r2SCAN run on Tl2Ti(IO3)6 (R-3) finished: highest polar longitudinal frequency = 822 cm-1
r²SCAN and r²SCAN+rVV10 run on alpha-vanadia (Pmmn) finished: highest polar longitudinal frequency = 1104 cm-1
r²SCAN and r²SCAN+rVV10 run on Sr3AsN (Pnma) finished: highest polar longitudinal frequency = 432 cm-1
r2SCAN run on Li2AlO(BO3) (P21/c) finished: highest polar longitudinal frequency = 1473 cm-1
r2SCAN run on La2MoO6 (C2/c) finished: highest polar longitudinal frequency = 869 cm-1
r2SCAN run on Ba3ScIrO6 (R-3c) finished: highest polar longitudinal frequency = 596 cm-1
r²SCAN and r²SCAN+rVV10 run on AgInSeS (Cc) finished: highest polar longitudinal frequency = 336 cm-1
r2SCAN run on Ga3AsS3 (Cm) finished: highest polar longitudinal frequency = 419 cm-1
r²SCAN and HSE06 run on Cs4Cu3F10 (C2) finished: highest polar longitudinal frequency = 519 cm-1
r²SCAN and r²SCAN+rVV10 run on Cu2CrSe4 (P-42m) finished: highest polar longitudinal frequency = 381 cm-1
r2SCAN run on K2NdP5O15 (Cc) finished: highest polar longitudinal frequency = 1327 cm-1
r²SCAN and r²SCAN+rVV10 run on Rb2SiAs2 (Ibam) finished: highest polar longitudinal frequency = 401 cm-1
r2SCAN run on PdSi3P4 (I-42m) finished: highest polar longitudinal frequency = 519 cm-1
r²SCAN and r²SCAN+rVV10 run on AsTeS2 (P1) finished: highest polar longitudinal frequency = 376 cm-1
r²SCAN and r²SCAN+rVV10 run on Ba3LaScS6 (R-3c) finished: highest polar longitudinal frequency = 336 cm-1
r2SCAN run on CuInHfS3 (Cmcm) finished: highest polar longitudinal frequency = 323 cm-1
r²SCAN and r²SCAN+rVV10 run on CsAgO (I4/mmm) finished: highest polar longitudinal frequency = 545 cm-1
r²SCAN+rVV10 and HSE06 run on AgVP2Se6 (P1) finished: highest polar longitudinal frequency = 498 cm-1
r²SCAN+U and HSE06 run on cubic CsMnF3 (Pm-3m) finished: highest polar longitudinal frequency = 402 cm-1
r2SCAN run on Ag2MoO4 (Fd-3m) finished: highest polar longitudinal frequency = 861 cm-1
r2SCAN run on CuHgSeCl (Pbam) finished: highest polar longitudinal frequency = 279 cm-1
PBEsol+U run on Tm5Re2O12 (C2/m) finished: highest polar longitudinal frequency = 849 cm-1
r²SCAN+rVV10 and HSE06 run on C8H8Br2CoN2S2 (C2/c) finished: highest polar longitudinal frequency = 3479 cm-1
PBEsol+U run on Fe2P2O7 (iron(II) pyrophosphate) (P-1) finished: highest polar longitudinal frequency = 1185 cm-1
PBEsol+U run on NaY2OsO6 (P21/c) finished: highest polar longitudinal frequency = 700 cm-1
r2SCAN run on α-cadmium(II) sulfate finished: highest polar longitudinal frequency = 1230 cm-1
r²SCAN and r²SCAN+rVV10 run on In7GaP8 (F-43m) finished: highest polar longitudinal frequency = 350 cm-1
r²SCAN+U and HSE06 run on FeAlTeO6 (P-31c) finished: highest polar longitudinal frequency = 793 cm-1
r²SCAN and r²SCAN+rVV10 run on BaCdS2 (Pnma) finished: highest polar longitudinal frequency = 319 cm-1
r2SCAN run on Na2S4O6·2H2O (C2) finished: highest polar longitudinal frequency = 3737 cm-1
r2SCAN run on SrMg2N2 (P-3m1) finished: highest polar longitudinal frequency = 604 cm-1
r²SCAN and HSE06 run on NiAlCr4S8 (F-43m) finished: highest polar longitudinal frequency = 445 cm-1